{"compound": "non-crystalline SiO₂ carrying 4.1 OH per nm² of surface", "system": "adsorbed product of the step O-H* + (O)2SiCl2* → (O)3SiCl* + HCl (earlier: SiCl4 binds at O-H and loses Cl as HCl, then the grafted group loses Cl as HCl to another O-H), 0.69 nm⁻² coverage", "method": "r2SCAN on r2SCAN+rVV10 geometries", "remark": "one small patch, and a learned potential made the glass; the surface is metastable, as it has a lower form; the product may have lower forms", "shift of the vacuum level by the adsorbate (relative to the adsorbate-free surface) [eV]": 0.04}
{"compound": "ZrSi2", "space_group": "Cmcm", "system": "Zr on Si's site, the 4c Si site whose nearest neighbor is Si at 2.60 Å", "method": "DFT-r2SCAN", "relaxation volume (216-site supercell) [Å³]": 12.6, "distance from the defect atom to the nearest Si atom [Å]": 2.71, "displacement of the Zr defect atom from the center of its site [Å]": 0.12, "Bader charge of the Zr defect atom [e]": 1.16}
{"compound": "fourth transition state in the aqueous cleavage of the Si-N bond of Si(NH2)2F-NHSiH3 (a cluster model of silicon nitride) by NH2O⁻", "system": "3 further explicit waters, etchant at 1 mol/L, associative path; at this point: H transfer", "method": "ωB97M-V/SMD//B3LYP-D4", "Si-N Wiberg bond order (bond to the leaving group)": 0.49, "intrinsic atomic orbital charge on the central Si [e]": 1.75, "intrinsic atomic orbital charge on the leaving N [e]": -1.03}
{"compound": "clean Si(001)-(2×1) whose top two atomic layers are Ge", "system": "reaction Si2H6(g) → SiH3* + SiH3* (dissociative adsorption; the two halves go to neighbouring atoms of two dimers in one row) at whichever two nearby dimer atoms give the lowest path (bare Ge and bare Ge), periodic surface cell, 2.36 nm²", "method": "transition-state theory on rev-vdW-DF2//r2SCAN+rVV10", "remark": "r2SCAN+rVV10 missed its lab check on barriers", "log10 of the rate of crossing the barrier in s⁻¹ (from the gas at 1 Torr, per free site, 400 °C)": -3.0, "log10 of the rate of crossing the barrier in s⁻¹ (from the gas at 1 Torr, per free site, 600 °C)": -1.9, "log10 of the rate of crossing the barrier in s⁻¹ (from the gas at 1 Torr, per free site, 800 °C)": -1.3, "log10 of the rate of crossing the barrier in s⁻¹ (from the gas at 1 Torr, per free site, 1000 °C)": -0.7, "log10 of the rate constant of crossing the barrier in s⁻¹ (from the adsorbed state, 400 °C)": 4.3, "log10 of the rate constant of crossing the barrier in s⁻¹ (from the adsorbed state, 600 °C)": 6.0}
{"compound": "amorphous In-Ga-Zn oxide (In:Ga:Zn = 3:1:2)", "system": "In atom (bonded to 6 O; 3.03 Å from the defect) at interstitial H (charge +1; as a hydroxyl; nearest metals Zn at 2.2 Å, Ga at 2.5 Å, Ga at 2.8 Å, Zn at 2.8 Å and In at 3.0 Å)", "method": "DFT-r2SCAN", "remark": "not checked against measurements; a learned potential made the glass; without the cell's charged background, about 0.2 eV higher per unit of positive charge; with the core hole its sign may differ", "initial-state In 1s binding-energy shift (relative to its element's mean in the defect-free film) [eV]": -0.17, "initial-state In 1s binding-energy shift (relative to the same atom without the defect) [eV]": 0.22}
{"compound": "bare Rh(111) surface", "system": "Si atom (bonded to 4 Cl) of intact adsorbed SiCl4, 1.01 nm⁻² coverage", "method": "r2SCAN ΔSCF on r2SCAN+rVV10 geometries", "remark": "not checked against measurements; at best metastable, as a reacted form is lower", "core-level Si 2p3/2 binding-energy shift (relative to Si bonded to 4 Cl in gaseous SiCl4, after adding the adsorbate-free surface's work function) [eV]": -1.58, "initial-state part of the Si 2p3/2 shift (relative to Si bonded to 4 Cl in gaseous SiCl4, after adding the adsorbate-free surface's work function) [eV]": 1.11, "final-state (screening) part of the Si 2p3/2 shift (relative to Si bonded to 4 Cl in gaseous SiCl4, after adding the adsorbate-free surface's work function) [eV]": -2.69}
{"compound": "amorphous indium gallium zinc oxide with an atomic ratio of In:Ga:Zn = 1:3:6", "system": "O atom (bonded to 1 In and 2 Ga at 1.84 to 2.09 Å), pristine, quenched model 2", "method": "r2SCAN with semicore states", "remark": "such values missed their lab check; a learned potential made the glass", "quadrupole coupling C_Q of ¹⁷O [MHz]": 5.00}
{"compound": "reaction Al(C2H5)3* + ScCp2Cl* → Al(C2H5)3Cl* + ScCp2* on Al/Sc-terminated Al3Sc(111)", "method": "optB88-vdW//rev-vdW-DF2", "remark": "the same calculation in rev-vdW-DF2 missed its lab check", "activation barrier from the separately adsorbed reactants [eV]": 0.73}
{"compound": "isolated system of one neutral nickel atom and one neutral krypton atom", "system": "lowest-energy state found, classical scattering from the repulsive branch, Kr incident on Ni at rest, as a function of laboratory energy", "method": "scalar-relativistic r2SCAN", "remark": "not checked against measurements", "nuclear stopping cross section (at 243 eV) [eV Å²]": 432, "nuclear stopping cross section (at 728 eV) [eV Å²]": 827, "nuclear stopping cross section (at 2428 eV) [eV Å²]": 1560, "nuclear stopping cross section (at 7283 eV) [eV Å²]": 2390}
{"compound": "fcc Au with a Σ19 (331)[11̄0] symmetric tilt grain boundary", "method": "DFT-r2SCAN", "remark": "not checked against measurements", "work of separation [J/m²]": 1.68}
{"compound": "adsorbed CH₃CH(CH₂)CH₃ on Al-terminated θ-CuAl₂(001)", "method": "rev-vdW-DF2", "net Bader charge on the adsorbate [e]": -0.73, "work function change on adsorption (one adsorbate per 1.46 nm²) [eV]": 0.02, "highest harmonic wavenumber of the adsorbate [cm-1]": 2998}
{"compound": "Cu (copper)", "space_group": "Fm3̄m, cubic", "system": "(111) cleavage through a layer of substitutional V on Cu sites, 4.52 V atoms/nm² (1 per 4 primitive surface cells), charge-neutral supercell, cleaved between atomic layers 2.06 Å apart", "method": "DFT-r2SCAN", "largest atomic magnetic moment (at a rigid opening of 2.2 Å) [μB]": 2.13, "largest atomic magnetic moment (rigidly separated, far apart) [μB]": 2.19}